DFT results

* bare copper(100), reaction Ru(EtCp)2 → C14H17Ru* + H* (by C-H scission; Ru(EtCp)2 = bis(ethylcyclopentadienyl)ruthenium) at a full inhibitor layer of butanethiol (bound by BuSH → C4H9S* + ½ H2; 5.9 per nm²), less one molecule per cell,, 1.01 nm² supercell, gas pressure 10 Pa: transition-state theory on optB88-vdW//r2SCAN+rVV10 (remark: not checked against measurements; a higher saddle may lie on the way; a surface atom is drawn up, over an unknown barrier; the reference layer relaxed to a lower form; with estimated vibrations) log10 of the back-reaction rate constant in s⁻¹ at 250 °C 4.7
* bare tungsten(110), reaction Hf(NMe2)4 → C8H23HfN4* + H* (by C-H scission; Hf(NMe2)4 = tetrakis(dimethylamido)hafnium) at a full inhibitor layer of pinacolborane (bound by HBpin → BC6H12O2* + ½ H2; 2.7 per nm²), 1.48 nm² supercell, gas pressure 10 Pa: transition-state theory on r2SCAN+rVV10 (remark: not checked against measurements; a product has no bond to the surface, and might desorb; with estimated vibrations) log10 of the back-reaction rate constant in s⁻¹ at 250 °C -1.8
* bare ruthenium(0001), reaction Ir(MeCp)(chd) → Ir(chd)* + MeCp* (Ir(MeCp)(chd) = (1,3-cyclohexadiene)(methylcyclopentadienyl)iridium), 1.01 nm² supercell, gas pressure 10 Pa: transition-state theory on r2SCAN+rVV10 (remark: this method missed its lab check on sticking probabilities; a higher saddle may lie on the way; crowded by its periodic images) log10 of the back-reaction rate constant in s⁻¹ at 250 °C 4.4, base-10 logarithm of the reactive sticking coefficient, 250 °C 0.0
* non-crystalline HfO₂ with 6.7 surface OH groups per square nanometer, reaction [C6H6N]* + Hf(OiPr)4 → OiPr* + [C6H6N]Hf(OiPr)3 (Hf(OiPr)4 = tetraisopropoxohafnium) at a full inhibitor layer of aniline (bound by aniline + OH* → C6H6N* + H2O; 4.2 per nm²), less one molecule per cell,, 1.19 nm² supercell, gas pressure 10 Pa: transition-state theory on ωB97M-V//r2SCAN+rVV10 (remark: not checked against measurements; from a constrained structure, not a true saddle; in the adsorbed product the ligand only bridges to the surface; one patch of a glass that a learned potential made; with estimated vibrations) log10 of the back-reaction rate constant in s⁻¹ at 250 °C 7.3
* bare (100) face of TiN, reaction [C4H9S]* + GaCl3 → Cl* + [C4H9S]GaCl2 at a full inhibitor layer of butanethiol (bound by BuSH → C4H9S* + ½ H2; 5.6 per nm²), less one molecule per cell,, 1.78 nm² supercell, gas pressure 10 Pa: transition-state theory on r2SCAN+rVV10 (remark: not checked against measurements; from a constrained structure, not a true saddle; in the adsorbed product the ligand only bridges to the surface; the reference layer relaxed to a lower form; the top may be a constrained point on the way into the layer; with estimated vibrations) log10 of the back-reaction rate constant in s⁻¹ at 250 °C -0.5
* bare molybdenum(110), reaction C2H5S* → C2H5* + S* at a full inhibitor layer of ethanethiol (bound by EtSH → C2H5S* + ½ H2; 5.9 per nm²), surface cell area 1.54 nm²: transition-state theory on r2SCAN+rVV10 (remark: this method missed its lab check on layers' densities and losses; the products may lie far above their lowest places; with estimated vibrations) log10 of the back-reaction rate constant in s⁻¹ at 250 °C 8.5
* bare TaN(100), cubic phase, distorted, reaction Mo(cht)(CO)3 → C10H7MoO3* + H* (by C-H scission, on the surface's metal atoms; Mo(cht)(CO)3 = tricarbonyl(cycloheptatriene)molybdenum), 1.54 nm² supercell, gas pressure 10 Pa: transition-state theory on optB88-vdW//r2SCAN+rVV10 (remark: r2SCAN+rVV10 missed its lab check on sticking probabilities; a structure isn't fully relaxed; its electronic state is in doubt; the ideal slab's distortion is peculiar to this cell) log10 of the back-reaction rate constant in s⁻¹ at 250 °C 3.6, base-10 logarithm of the reactive sticking coefficient, 250 °C 0.0